Computed values

compound & symmetry & method & remark & net magnetic moment μ [μB per atom] \\
\hline
Ca2ScTaO6 & P21/c & r²SCAN & - & 0.0 \\
uranyl metavanadate & C2/m & r2SCAN+rVV10 & - & 0.0 \\
WOCl2 & C2/m & r2SCAN+rVV10 & - & 0.0 \\
HoBi2RhO6 & R3 & r²SCAN & 4f moments left out & 0.0 \\
Ge3As4 & P-43m & r2SCAN+rVV10 & - & 0.0 \\
Rh6TlAs4 & P-6m2 & r²SCAN & - & 0.0 \\
Mg6Ta2SiC & P3m1 & r²SCAN & - & 0.0 \\
SrGa2Ge2O8 & P21/c & r²SCAN & - & 0.0 \\
BiO(IO3) & Pca21 & r2SCAN+D4 & - & 0.0 \\
Mg4In3N & P-3m1 & r²SCAN & - & 0.0 \\
Cs2WO4 & I-42d & r²SCAN & - & 0.0 \\
CdNiBr4 & R-3m & r2SCAN+rVV10 & the magnetic order is undecided & 0.3 \\
NdPt2O4 & P42/mmc & r2SCAN+rVV10 & 4f moments left out & 0.0 \\
SrCaZnBiAs & P3m1 & HSE06 & - & 0.0 \\
Rb2Ge2Se5 & Cmcm & r2SCAN+rVV10 & - & 0.0 \\
NaBa2O & Cmme & r²SCAN & - & 0.0 \\
CaLuBe2B2 & P-6m2 & r²SCAN & - & 0.0 \\
CaTl3F & P4/nmm & r2SCAN+rVV10 & - & 0.0 \\
Rb2SnBr4 & Cmce & r2SCAN+rVV10 & - & 0.0 \\
YHI2 & P63/mmc & r2SCAN+D4 & - & 0.0 \\
CsRbO & R3m & r2SCAN+rVV10 & - & 0.0 \\
LiAcSb2Se & Cm & r2SCAN+rVV10 & - & 0.0 \\
Rb2Nb4O5F2 & I4/mmm & PBEsol & - & 0.0 \\
Ru2ZrGa & Fm-3m & PBEsol & - & 0.0 \\
CaRh2Ge2 & I4/mmm & r²SCAN & - & 0.0 \\
cesium silver antimony iodide & I4/m & r2SCAN+rVV10 & - & 0.0 \\
RbLa2SbO2 & P-3m1 & HSE06 & - & 0.0 \\
BaCo2Ga9 & P6/mmm & r²SCAN & - & 0.0 \\
Ca3MgTiN4 & Pnna & r²SCAN & - & 0.0 \\
sodium hexafluorophosphate & P6322 & r2SCAN+rVV10 & - & 0.0 \\
Li2MgZn & Fm-3m & r²SCAN & - & 0.0 \\
Li2HgO2 & I4/mmm & r2SCAN+D4 & - & 0.0 \\